Simulation summary

Compound	Space group	System	Method	Formation energy E_f [eV]
Zr₄NbC₅	R3̄m, #166	neutral carbon monovacancy (site 2 of 3), 30-atom cell, chemical potentials of the pure elements	MACE-MPA-0 (machine-learned potential)	0.89